When Ba2RhZnSe6 in Fm-3m is calculated with MACE-MPA-0 (machine-learned potential), the frequency of the lowest Γ-point optical mode (negative values denote imaginary frequencies) is -88.23 cm⁻¹.
When CCl3F3Si in C2/m is calculated with HSE06+D3, the frequency of the lowest Γ-point optical mode (negative values denote imaginary frequencies) is 18.48 cm⁻¹.
We ran MACE-MPA-0 (machine-learned potential) on YIrFeB2 in I-4m2 and found that its frequency of the lowest Γ-point optical mode (negative values denote imaginary frequencies) is 116.0 cm⁻¹.
We ran DFT (PBEsol) on NiTl2F6 in P-3m1 and found that its frequency of the lowest Γ-point optical mode (negative values denote imaginary frequencies) is 41.75 cm⁻¹.
We ran PET-MAD-S 1.6+D3(BJ) (machine-learned potential) on wurtzite HgTe in P63mc and found that its frequency of the lowest Γ-point optical mode (negative values denote imaginary frequencies) is 20.41 cm⁻¹.
We ran DFT (PBEsol) on WCoNi2 in I4/mmm and found that its frequency of the lowest Γ-point optical mode (negative values denote imaginary frequencies) is 167.6 cm⁻¹.
We ran DFT (PBEsol) on ZnHfO3 in R-3c and found that its frequency of the lowest Γ-point optical mode (negative values denote imaginary frequencies) is -58.07 cm⁻¹.
We ran DFT (PBEsol) on Cs2SrCdSb2 in P-4m2 and found that its frequency of the lowest Γ-point optical mode (negative values denote imaginary frequencies) is 42.54 cm⁻¹.
We ran PET-OMat-S (machine-learned potential) on NbAg5Zn4 in P4/mmm and found that its frequency of the lowest Γ-point optical mode (negative values denote imaginary frequencies) is 35.84 cm⁻¹.
When RuCo4NiGa2 in R-3m is calculated with PET-OMat-S (machine-learned potential), the frequency of the lowest Γ-point optical mode (negative values denote imaginary frequencies) is 103.3 cm⁻¹.
We ran SevenNet-0 (machine-learned potential) on ordered RbTa0.75Nb0.25O3 in Im-3m and found that its frequency of the lowest Γ-point optical mode (negative values denote imaginary frequencies) is -177.4 cm⁻¹.
When Ba2TiNbO6 in P4/mmm is calculated with SevenNet-l3i5 (machine-learned potential), the frequency of the lowest Γ-point optical mode (negative values denote imaginary frequencies) is -146.7 cm⁻¹.
We ran Stillinger-Weber (force field) on Cd3Hg4STe6 in R3m and found that its frequency of the lowest Γ-point optical mode (negative values denote imaginary frequencies) is 18.74 cm⁻¹.
We ran DFT (PBEsol) on cadmium manganite in Imma and found that its frequency of the lowest Γ-point optical mode (negative values denote imaginary frequencies) is 65.32 cm⁻¹.
We ran PET-OMat-S (machine-learned potential) on Ba2SrRhSe6 in Fm-3m and found that its frequency of the lowest Γ-point optical mode (negative values denote imaginary frequencies) is -48.70 cm⁻¹.
We ran PET-MAD-S 1.6 (machine-learned potential) on Nb2GaAl3 in R-3m and found that its frequency of the lowest Γ-point optical mode (negative values denote imaginary frequencies) is 104.6 cm⁻¹.